| formula | system | method | remark | result |
|---|---|---|---|---|
| clean Cu(111) | reaction HfCl4 → HfCl4* (between the inhibitors) at a full inhibitor layer of phenylphosphonic acid (bound by PhPO3H2 → PC6H6O3* + ½ H2; 4.7 per nm²), less one molecule per cell,, 1.48 nm² cell | optB88-vdW//r2SCAN+rVV10 | not checked against measurements; the inhibitors move aside, over an unknown barrier; the top may be a constrained point on the way into the layer | ΔE‡ relative to the separated reactants -0.34 eV; Ea from the adsorbed state 0.38 eV |
| non-crystalline HfO2 with 6.7 surface OH groups per square nanometer | reaction O-H* + GaMe3 → O-GaMe2* + CH4 (GaMe3 = trimethylgallium) at a full inhibitor layer of butanethiol (bound by BuSH + OH* → C4H9S* + H2O; 3.3 per nm²), less one molecule per cell,, 1.19 nm² cell | rev-vdW-DF2//r2SCAN+rVV10 | not checked against measurements; one patch of a glass that a learned potential made | ΔE‡ relative to the separated reactants 0.05 eV; Ea from the adsorbed state 0.87 eV; change in transition-state energy on inhibition, inhibited minus uninhibited, most favourable site on each surface 0.48 eV; reaction energy with the products still adsorbed, referenced to the separated reactants -0.97 eV; ΔEr for non-interacting reactants going to non-interacting products -0.85 eV |
| bare cubic TaN(100), distorted | reaction [C4H12NSi]* + Hf(NMe2)4 → NMe2* + [C4H12NSi]Hf(NMe2)3* (Hf(NMe2)4 = tetrakis(dimethylamido)hafnium) at a full inhibitor layer of bis(dimethylamino)dimethylsilane (bound by SiMe2(NMe2)2 → SiC4H12N* + C2H6N*; 1.3 per nm²), 1.54 nm² cell | optB88-vdW//r2SCAN+rVV10 | not checked against measurements; from a constrained structure, not a true saddle; its electronic state is in doubt; the ideal slab's distortion is peculiar to this cell | ΔE‡ relative to the separated reactants 2.47 eV; Ea from the adsorbed state 3.52 eV |
| clean Ru(0001) | reaction HfCp2Me2 → C12H15Hf* + H* (by C-H scission; HfCp2Me2 = bis(cyclopentadienyl)dimethylhafnium) at a full inhibitor layer of acetic acid (bound by AcOH → C2H3O2* + ½ H2; 7.6 per nm²), less one molecule per cell,, 1.57 nm² cell | optB88-vdW//r2SCAN+rVV10 | not checked against measurements; a higher saddle may lie on the way; from a constrained structure, not a true saddle; the inhibitors move aside, over an unknown barrier | ΔE‡ relative to the separated reactants 2.55 eV; Ea from the adsorbed state 3.19 eV; change in transition-state energy on inhibition, inhibited minus uninhibited, most favourable site on each surface 3.52 eV |
| amorphous WO3 with 4.1 OH/nm² (model of the native oxide on W) | reaction O-H* + Mo(PhEt)2 → O-Mo(PhEt)(PhEt·H)* (Mo(PhEt)2 = bis(ethylbenzene)molybdenum), 1.46 nm² cell | rev-vdW-DF2//r2SCAN+rVV10 | r2SCAN+rVV10 missed its lab check on barriers; a lower path may exist; a spin crossing wasn't calculated; one patch of a glass that a learned potential made; the path was followed in a higher electronic state | ΔE‡ relative to the separated reactants -0.41 eV |
| clean W(110) | reaction W(CO)6 → W(CO)5* + CO* at a full inhibitor layer of butanethiol (bound by BuSH → C4H9S* + ½ H2; 6.1 per nm²), 1.48 nm² cell | r2SCAN+rVV10 | not checked against measurements; other bonds change too; the inhibitors move aside, over an unknown barrier; the top may be a constrained point on the way into the layer | ΔE‡ relative to the separated reactants 5.06 eV; change in transition-state energy on inhibition, inhibited minus uninhibited, most favourable site on each surface 10.50 eV |
| wurtzite CoO(0001) with 5.7 bridging OH per nm² (a model of cobalt's native oxide) | reaction [C4H9S]* + Ru(tmm)(CO)3 → [C4H9S]Ru(tmm)(CO)2* + CO (Ru(tmm)(CO)3 = tricarbonyl(trimethylenemethane)ruthenium) at a full inhibitor layer of butanethiol (bound by BuSH + OH* → C4H9S* + H2O; 5.7 per nm²), less one molecule per cell,, 1.40 nm² cell | HSE06-D3(BJ)//r2SCAN+rVV10 | not checked against measurements; from a constrained structure, not a true saddle | ΔE‡ relative to the separated reactants 4.02 eV; Ea from the adsorbed state 4.48 eV |
| amorphous SiO2 with 4.1 OH per nm² | reaction O-H* + Mn(EtCp)2 → O-Mn(EtCp)* + EtCpH (Mn(EtCp)2 = bis(ethylcyclopentadienyl)manganese), 1.45 nm² cell | HSE06-D3(BJ)//r2SCAN+rVV10 | r2SCAN+rVV10 missed its lab check on barriers; one patch of a glass that a learned potential made; the gas's spin state is unsure; the slab has a lower form | ΔE‡ relative to the separated reactants -0.90 eV |
| pristine (100) surface of TiN | reaction MoO2(acac)2 → C10H13MoO6* + H* (by C-H scission, on the surface's metal atoms; MoO2(acac)2 = bis(acetylacetonato)dioxomolybdenum), 1.78 nm² cell | RPBE//r2SCAN+rVV10 | r2SCAN+rVV10 missed its lab check on barriers; crowded by its periodic images | ΔE‡ relative to the separated reactants -0.35 eV |
| NH2/OH/NH-terminated amorphous Si2N2O (1.7, 3.4 and 3.4 groups/nm², respectively) | reaction O-H* + Hf(NMe2)4 → O-Hf(NMe2)3* + HNMe2 (Hf(NMe2)4 = tetrakis(dimethylamido)hafnium) at a full inhibitor layer of (dimethylamino)trimethylsilane (bound by SiMe3(NMe2) + H* → SiC3H9* + C2H7N; 2.5 per nm²), 1.18 nm² cell | r2SCAN+rVV10 | not checked against measurements; from a constrained structure, not a true saddle; its edge-sharing tetrahedra may be unusually reactive; one patch of a glass that a learned potential made; the slab has a lower form | ΔE‡ relative to the separated reactants 3.22 eV; Ea from the adsorbed state 3.91 eV; change in transition-state energy on inhibition, inhibited minus uninhibited, most favourable site on each surface 4.72 eV |
| Si-OH/Ge-H-terminated Si0.5Ge0.5(100), every dimer having OH on its Si and H on its Ge, on alternate sides of the row | reaction Ge-H* + Ru(EtCp)2 → Ge-Ru(EtCp)* + EtCpH (Ru(EtCp)2 = bis(ethylcyclopentadienyl)ruthenium) at a full inhibitor layer of (dimethylamino)trimethylsilane (bound by SiMe3(NMe2) + H* → SiC3H9* + C2H7N; 3.3 per nm²), 1.22 nm² cell | optB88-vdW//r2SCAN+rVV10 | not checked against measurements; a structure isn't fully relaxed; from a constrained structure, not a true saddle; one random arrangement of the alloy | ΔE‡ relative to the separated reactants 5.75 eV; Ea from the adsorbed state 6.50 eV; change in transition-state energy on inhibition, inhibited minus uninhibited, most favourable site on each surface 5.02 eV |
| hydroxylated hexagonal La2O3(0001) (10.0 OH/nm²) | reaction HfCl4 → HfCl3* + Cl* at a full inhibitor layer of aniline (bound by aniline + OH* → C6H6N* + H2O; 3.3 per nm²), less one molecule per cell,, 1.20 nm² cell | HSE06-D3(BJ)//r2SCAN+rVV10 | not checked against measurements; from a constrained structure, not a true saddle; the inhibitors move aside, over an unknown barrier; the slab has a lower form; the surface has many forms, and lower ones may exist | ΔE‡ relative to the separated reactants -1.58 eV; Ea from the adsorbed state 0.38 eV; change in transition-state energy on inhibition, inhibited minus uninhibited, most favourable site on each surface 1.98 eV |
| non-crystalline Al2O3 with 7.2 surface OH groups per square nanometer | reaction GaCl3 → GaCl2* + Cl* at a full inhibitor layer of aniline (bound by aniline + OH* → C6H6N* + H2O; 4.5 per nm²), less one molecule per cell,, 1.11 nm² cell | HSE06-D3(BJ)//r2SCAN+rVV10 | not checked against measurements; one patch of a glass that a learned potential made; the slab has a lower form; the top may be a constrained point on the way into the layer | ΔE‡ relative to the separated reactants -0.98 eV; change in transition-state energy on inhibition, inhibited minus uninhibited, most favourable site on each surface 0.87 eV |
| a-Si3N4 slab terminated by NH2 (4.3 nm⁻²) and NH (4.3 nm⁻²) | reaction N-H* + SiCl4 → N-SiCl3* + HCl, 1.16 nm² cell | ωB97M-V//r2SCAN+rVV10 | r2SCAN+rVV10 missed its lab check on barriers; a lower path may exist; an adduct forms first, over the path's highest saddle; its edge-sharing tetrahedra may be unusually reactive; one patch of a glass that a learned potential made; the slab has a lower form | transition-state energy (relative to the separated reactants, after an earlier step) -0.36 eV; transition-state energy of an earlier step on adsorption (relative to the separated reactants) -0.31 eV |
| amorphous InGaZnO4 with 6.9 OH per nm² | reaction O-H* + MoF6 → O-MoF5* + HF (with that O pulled off the surface in the product's settled form), 1.16 nm² cell | ωB97M-V//r2SCAN+rVV10 | r2SCAN+rVV10 missed its lab check on barriers; one patch of a glass that a learned potential made; other bonds change too; the slab has a lower form | ΔE‡ relative to the separated reactants -1.15 eV |
| bare C54-TiSi2(001) | reaction Hf(NMe2)4 → Hf(NMe2)3* + NMe2* (Hf(NMe2)4 = tetrakis(dimethylamido)hafnium) at a full inhibitor layer of ethanol (bound by EtOH → C2H5O* + H*; 5.1 per nm²), less one molecule per cell,, 1.57 nm² cell | rev-vdW-DF2//r2SCAN+rVV10 | not checked against measurements; a lower path may exist; from a constrained structure, not a true saddle; the slab has a lower form | ΔE‡ relative to the separated reactants 0.69 eV; Ea from the adsorbed state 1.42 eV; change in transition-state energy on inhibition, inhibited minus uninhibited, most favourable site on each surface 3.31 eV |